Calculations on Zn substituting for Al in CaAl2Se4 in Cccm (1 in 12) with hybrid DFT (HSE06) yield a substitutional energy of 2.45 eV. Calculations on In incorporated on the Au sublattice (11-fold site) in ZrAu3Al2 in P63/mmc (site fraction 1/18) with MACE-MPA-0 (machine-learned potential) yield a substitutional energy of 1.11 eV. Calculations on Al substituting for Ga (site 6 of 6) in Ga6NP2As3 in Pm (1 in 12) with TM (remark: doubtful: it includes the strain energy of another functional's geometry) yield a substitutional energy of -0.23 eV. Calculations on Ni substituting for Ag (site 4 of 4) in Ag4CdGe2S7 in Cc (1 in 8) with PET-OMat-S (machine-learned potential) yield a substitutional energy of 0.44 eV. With r2SCAN+D3(BJ), we obtain for I incorporated on the Br sublattice in ThBrCl in P21/m (site fraction 1/8) a substitutional energy of 0.67 eV. With TM, we obtain for W substituting for Ti in Zr3Ti3Ge2P in P-62m (1 in 9) (remark: doubtful: it includes the strain energy of another functional's geometry) a substitutional energy of 1.24 eV. Calculations on As substituting for Ge in HfTi9Ge6 in P312 (1 in 12) with AM05 (remark: doubtful: it includes the strain energy of another functional's geometry) yield a substitutional energy of -0.56 eV. Calculations on Se substituting for S (site 2 of 2) in Al2S2ClBr in Cm (1 in 12) with r2SCAN+D3(BJ) yield a substitutional energy of 0.53 eV. With DFT (r2SCAN), we obtain for As incorporated on the Se sublattice (site 1 of 4) in TiZr2TaSe8 in C2/m (site fraction 1/16) (remark: doubtful: it includes the strain energy of another functional's geometry) a substitutional energy of 1.16 eV. Calculations on Cd incorporated on the Ga sublattice (next to 6 Ga, 1 Pd and 7 Ru) in Ru5PdGa6 in C2/m (site fraction 1/12) with hybrid DFT (HSE06) yield a substitutional energy of 2.09 eV. With TM, we obtain for Cs incorporated on the Rb sublattice in Rb2VF4 in I4/mmm (site fraction 1/8) (remark: doubtful: it includes the strain energy of another functional's geometry) a substitutional energy of -2.81 eV. Calculations on Fe incorporated on the Rh sublattice in V7Rh in Im-3m (site fraction 1/4) with PET-OMat-S (machine-learned potential) yield a substitutional energy of 0.66 eV. Calculations on B incorporated on the Zn sublattice in Sr3ZnPtO6 in R-3c (site fraction 1/4) with DFT (PBEsol) yield a substitutional energy of 0.70 eV. Calculations on Mo incorporated on the Nb sublattice (site 1 of 2) in Nb3S4 in P-3m1 (site fraction 1/12) with DFT (LDA) (remark: doubtful: it includes the strain energy of another functional's geometry) yield a substitutional energy of 1.25 eV. Calculations on Bi incorporated on the Al sublattice in fluorite-type PtAl2 (site fraction 1/16) with r2SCAN+rVV10 (remark: doubtful: it includes the strain energy of another functional's geometry) yield a substitutional energy of 1.98 eV. Calculations on Cu incorporated on the Rh sublattice (site 1 of 2) in Ca2Rh4NiB4 in Fmmm (site fraction 1/12) with SOGGA (remark: doubtful: it includes the strain energy of another functional's geometry) yield a substitutional energy of 1.56 eV.